Within r²SCAN+rVV10 with HSE06 band edges, SrZn2P2 (0001) (P-3m1) with a SrF2 (111) (Fm-3m) overlayer is found to have a valence offset (film less substrate) of -5.84 eV and a conduction offset (film less substrate) of 1.78 eV. Within r²SCAN+rVV10, a Ho (10-11) (P6_3/mmc)/CaF2 (111) (Fm-3m) junction is found to have a shortest distance across of 2.28 Å and an interface dipole of 1.33 eV. ZnSnSb2 (110) (I-42d) with a CdSe (110) (F-43m) overlayer was studied in r²SCAN+rVV10 with HSE06 band edges, where its valence offset (film less substrate) equals -1.36 eV and its conduction offset (film less substrate) equals -0.329 eV. Within r²SCAN+rVV10 with HSE06 band edges, Ca2SnO4 (010) (Pbam) with a CdF2 (111) (Fm-3m) overlayer is found to have a valence offset (film less substrate) of -1.99 eV and a conduction offset (film less substrate) of -1.24 eV. Within r²SCAN+rVV10, P3121 GeO2(10-10) on Pmc21 ScAlN2(100) [wurtzite (11-20)] is found to have a work of separation of 3.25 J/m², a shortest distance across of 1.78 Å and an interface dipole of 0.881 eV. Within r²SCAN, FeCoB (I4_1/amd, #141) is found to have a density of 7.65 g/cm³, an energy above competing phases of 111 meV/atom, a cohesive energy of 5.34 eV/atom and a states at Fermi level of 0.59 per eV per atom. a GaN (100) (F-43m)/ScAlN2 (010) (Pmc2_1) [wurtzite (10-10)] junction was studied in r²SCAN+rVV10, where its work of separation equals 3.05 J/m², its shortest distance across equals 1.78 Å and its interface dipole equals 2.01 eV. FeSn2 (100) (I4/mcm) deposited on ZnO (10-10) (P6_3mc) was studied in r²SCAN+rVV10 with HSE06 band edges (remark: this method failed a lab check: a barrier's change between two metals on one substrate), where its electron barrier equals -0.00265 eV and its hole barrier equals 2.52 eV. P-3m1 MgCl2(0001) on Pna21 ZnGeN2(100) was studied in r²SCAN+rVV10, where its work of separation equals 0.294 J/m², its shortest distance across equals 3.25 Å and its interface dipole equals -0.236 eV. I4/mcm W2B(001) on Pbam Bi2Al4O9(001) was studied in r²SCAN+rVV10, where its shortest distance across equals 2.05 Å and its interface dipole equals 1.47 eV. Within r²SCAN, Na4Sr4ZrTiO10 (P4, #75) is found to have a bulk modulus of 74 GPa. a SrS (100) (Fm-3m)/Cu2ZnGeTe4 (001) (I-4) junction was studied in r²SCAN+rVV10, where its work of separation equals 0.668 J/m², its shortest distance across equals 2.32 Å and its interface dipole equals -1.64 eV. SnF3 (111) (Fm-3m) with a V2O5 (001) (P2_1/m) overlayer was studied in r²SCAN+rVV10 with HSE06 band edges, where its valence offset (film less substrate) equals -2.03 eV and its conduction offset (film less substrate) equals -3.17 eV. Within r²SCAN, ZrTi2W2AlC4 (P6_3/mmc, #194) is found to have a density of 8.78 g/cm³, a cohesive energy of 7.11 eV/atom and a states at Fermi level of 0.34 per eV per atom. Nb on InP(001) was studied in r²SCAN, where its interface energy equals -0.581 J/m². a La (0001) (P6_3/mmc)/CoSi2 (111) (Fm-3m) junction was studied in r²SCAN+rVV10, where its work of separation equals 3.76 J/m², its shortest distance across equals 2.97 Å and its contact potential equals -1.84 eV.